trigonal ordered MoS1.5Te0.5 [P-3m1]; PBE+D3(BJ); formation energy per atom: -0.8 eV per atom
trigonal NbZr2N3 [P-3m1], biaxially strained by -1% in the (0001) plane; GGA-PBEsol; near-Fermi-level density of states (DOS, window half-width ≈ 0.2 eV): 0.375 states/eV per atom; E(ε) − E(0): 3.450 meV per atom; mean in-plane stress σ∥ (positive = tensile): -4.509 GPa
PdNi [P-3m1]; PET-OMat-S (machine-learned potential); formation energy per atom: 0.1 eV per atom
ScAlO3 [R3c], at 6 GPa; MACE-MPA-0 (machine-learned potential); lowest zone-center optical phonon frequency (negative if imaginary): 234.4 cm-1
CuAlCr4S8 [F-43m], +1.5% biaxial strain in the (001) plane, other dimensions held; CHGNet 0.3.0 (machine-learned potential) (remark: without LO-TO splitting); highest phonon wavenumber at q = 0 (without LO–TO splitting): 311 cm-1
BiSbSe3, sheet; PBE0@PBE (remark: doubtful); valence band maximum below the vacuum level: 6.4 eV
E-phase NiTiSi, biaxially strained by +1% in the (001) plane; CHGNet 0.3.0 (machine-learned potential); E(ε) − E(0): 0.417 meV per atom; mean in-plane stress σ∥ (positive = tensile): 0.704 GPa
trigonal AlGaBAs3 [P3m1], biaxially strained by -0.8% in the (0001) plane; LDA; theoretical electronic band gap: 0.4 eV
orthorhombic VNb2Ti3N6 [Amm2], biaxially strained by +1.5% in the (001) plane; PET-OMat-S (machine-learned potential); E(ε) − E(0): 8.067 meV per atom; mean in-plane stress σ∥ (positive = tensile): 8.396 GPa
monoclinic GaCuSTe [C2]; GGA-PBEsol; lattice parameter a: 7.990 Å; lattice parameter b: 11.26 Å; c-axis length: 5.630 Å; ρ: 5.414 g cm⁻³; mean distance to the closest neighbouring atom: 2.379 Å
monoclinic WNb3C2 [Cm], uniaxially strained by -1% along [001]; r²SCAN; longest C bond length in the first coordination shell: 2.205 Å; strain averaged over the two transverse directions: 0.257 %
orthorhombic MnGe3S2Se2 [Imm2], +3% (001) biaxial strain, out-of-plane dimension fixed; GGA-PBE; net magnetization: 0.6 μ_B/atom
orthorhombic WTiO5 [Pmm2]; LAK; theoretical direct gap Eg,dir: 0.976 eV
Cs2AuInBr6 [I4/mmm]; HSE; theoretical electronic band gap: 1.7 eV
KInF4 [I-4m2]; LDA (remark: doubtful); hole conductivity effective mass (directional harmonic mean): 3.968 mₑ
tetragonal ordered Hf0.25Zr0.75S2 [P-4m2]; r2SCAN+rVV10; electron band mass: 0.23 mₑ